Calculated properties

GGA-PBE run on TaNbCP [P6̄m2], (112̄0) surface plane, 6.1 Å slab (remark: doubtful: the cells may differ in a second way, such as a distortion that only some of them made, so their differences needn't come from the stated change) finished: surface energy = 0.3 J m-2
AM05 run on zinc blende germanium carbide finished: calculated Eg = 1.6 eV
GGA-PBE run on MgGeTi₂O₆ [R3], neutral vacant Mg site (VMg), 40-atom supercell finished: average displacement of first-nearest-neighbor atoms away from the defect site = 0.072 Å, maximum host-atom displacement Δr_max = 0.446 Å
GGA-PBEsol run on orthorhombic TaNi₃, (100) surface plane, 6.3 Å slab finished: mean density of states in a window of roughly ±0.2 eV centred on EF = 0.450 states/eV per atom
GGA-PBE run on palladium (Pd) [Fm3̄m] (remark: doubtful: the average over energy may be far from the value at the Fermi level itself, and can even change the other way) finished: mean density of states in a window of roughly ±0.4 eV centred on EF = 1.569 states/eV per atom
optB88-vdW run on Sb2Se2Te [R3m], neutral Sb interstitial, under +2% of biaxial strain in the (0001) plane, 35-atom cell, from the pure elements (remark: doubtful: it includes the strain energy of another functional's geometry) finished: E_f = 2.6 eV
rev-vdW-DF2 run on SnGeS₂ [P2₁/m] finished: average volume per atom = 23 A^3/atom
DFT-LDA run on silica (SiO₂) [Pna2₁], Sb incorporated on the Si sublattice (SbSi), 12.5% Sb substitution finished: M_tot per cell = 1 μB, maximum atom-resolved spin moment = 0.465 μB
GGA-PBEsol run on Si₅GeN₈ [Pm], neutral vacant Si site (VSi) (site 3 of 5), supercell size: 28 atoms, reference: pure elements finished: E_f = 11.8 eV
GGA-PBEsol run on TaTiW₂ [P2/m] finished: mean density of states in a window of roughly ±0.4 eV centred on EF = 1.040 states/eV per atom
GGA-PBEsol run on L10 AuCu [P4/mmm], (110) surface, 8.0 Å film finished: average nearest-neighbor distance = 2.653 Å, slab thickness between the outermost nuclei = 6.064 Å, minimum distance between any two atoms = 2.634 Å
GGA-PBEsol run on NiCuAl [I4mm], (110) surface plane, 10.3 Å slab finished: surface energy = 1.7 J m-2
SCAN run on Hf₃Ti₃NiAl₂ [Amm2] (remark: doubtful: it includes the strain energy of another functional's geometry) finished: heat of formation = -0.3 eV/atom
r²SCAN run on InGaAl₄N₆ [Cm], C incorporated on the N sublattice (CN) (site 1 of 6), substituted fraction x = 1/24 finished: substitution energy E_sub = 4.7 eV
PBE0@PBE run on InAlPAs [Pm], (010) surface, 10.2 Å film finished: E_vac − E_VBM = 6.0 eV
HSE06@PBE run on Al₄Te₂SeS [Pm], As incorporated on the S sublattice (AsS), substituted fraction x = 1/4 finished: calculated largest gap near EF = 1.284 eV, calculated highest occupied to lowest unoccupied eigenvalue gap = 0.531 eV, M_tot per cell = 0.999 μB, maximum atom-resolved spin moment = 0.211 μB